Calculated properties

* a-InGaZnO₄ at a low density of 4.75 g/cm³, random O atom, no defects: r2SCAN with half a core hole (remark: such values missed their lab check; a learned potential made the glass) scatter (1σ) of the centroid of the O K-edge absorption (over 32 sites) 0.24 eV, centroid of the O K-edge absorption (over 528 to 548 eV, with 1 eV broadening, calibrated to ZnO's measured peak, mean over the 4 sites where it's bonded to 2 Ga and 1 Zn) 538.99 eV, centroid of the O K-edge absorption (over 528 to 548 eV, with 1 eV broadening, calibrated to ZnO's measured peak, mean over the 5 sites where it's bonded to 2 In and 1 Ga) 538.81 eV, centroid of the O K-edge absorption (over 528 to 548 eV, with 1 eV broadening, calibrated to ZnO's measured peak, mean over the 4 sites where it's bonded to 1 In and 2 Ga) 538.93 eV, centroid of the O K-edge absorption (over 528 to 548 eV, with 1 eV broadening, calibrated to ZnO's measured peak, mean over the 8 sites where it's bonded to 1 In, 1 Ga and 1 Zn) 538.93 eV, centroid of the O K-edge absorption (over 528 to 548 eV, with 1 eV broadening, calibrated to ZnO's measured peak, mean over the 3 sites where it's bonded to 1 In and 2 Zn) 538.75 eV
* amorphous oxide with a metal composition of In:Ga:Zn = 2:1:2, random O atom, no defects: r2SCAN with half a core hole (remark: such values missed their lab check; a learned potential made the glass) scatter (1σ) of the centroid of the O K-edge absorption (over 32 sites) 0.38 eV, centroid of the O K-edge absorption (over 528 to 548 eV, with 1 eV broadening, calibrated to ZnO's measured peak, mean over the 4 sites where it's bonded to 2 Ga and 1 Zn) 539.19 eV, centroid of the O K-edge absorption (over 528 to 548 eV, with 1 eV broadening, calibrated to ZnO's measured peak, mean over the 3 sites where it's bonded to 1 Ga and 3 Zn) 538.96 eV, centroid of the O K-edge absorption (over 528 to 548 eV, with 1 eV broadening, calibrated to ZnO's measured peak, mean over the 5 sites where it's bonded to 2 In and 2 Zn) 538.58 eV, centroid of the O K-edge absorption (over 528 to 548 eV, with 1 eV broadening, calibrated to ZnO's measured peak, mean over the 4 sites where it's bonded to 3 In and 1 Zn) 538.41 eV, centroid of the O K-edge absorption (over 528 to 548 eV, with 1 eV broadening, calibrated to ZnO's measured peak, mean over the 4 sites where it's bonded to 1 In, 1 Ga and 1 Zn) 538.81 eV